Simulation summary

thorium copper silicide (ThCuSi) (space group P63/mmc) by r²SCAN+rVV10 => maximum on-site magnetic moment 0.14 μ_B, μ_0M_s 0.09 T, abs((N_↑ − N_↓)/(N_↑ + N_↓)) at E_F 52 %, magnetic energy difference ΔE = E_other − E_FM (lowest-energy other order) 10 meV per magnetic atom
Na2CaTl (space group P4mm) by r²SCAN+rVV10, from the optical spectrum => Drude plasma energy ħω_p 4.56 eV